Simulation summary

Crystal	Space group	System	Method	Remark	Result
ordered In2Se0.25S0.75	Cm	-	PET-MAD-S 1.6 (machine-learned potential)	-	Γ-point frequency of the computational cell's topmost phonon branch 198.8 cm^-1; excess enthalpy over a mechanical mixture of Cmcm In2Se and Cmcm In2S 2.980 meV atom⁻¹
In2AlGaSSe3	Pm	-	PET-MAD-S 1.6+D3(BJ) (machine-learned potential)	-	formation energy per atom -0.7 eV atom⁻¹
Y4PdZn2Al	R-3m	(10-10) facet, 5.7 Å thick	DFT-LDA	doubtful: it includes the strain energy of another functional's geometry	surface energy 1.5 J m⁻²
Ba5AgZn4	P4/mmm	-	PET-OMAD-S (machine-learned potential)	-	V/N 32 Å^3/atom
Ga5Al2As7	Imm2	-	DFT (PBEsol)	-	calculated largest energy gap near the Fermi level 0.789 eV; calculated highest occupied to lowest unoccupied eigenvalue gap 0.789 eV
InGa2As3	P1	neutral Ga(i), supercell size: 36 atoms	HSE06 hybrid DFT	-	calculated largest energy gap near the Fermi level 0.367 eV; calculated highest occupied to lowest unoccupied eigenvalue gap 0.000 eV
Mg4PdAl	-	(100)-oriented film, approximately 10 Å thick, with Ag on the outermost Mg sites	DFT (PBEsol)	-	vacuum work function 4.4 eV
In5Ga3TeSe7	Pm	-	GW (G₀W₀@r2SCAN)	-	calculated largest energy gap near the Fermi level 1.472 eV; calculated highest occupied to lowest unoccupied eigenvalue gap 1.472 eV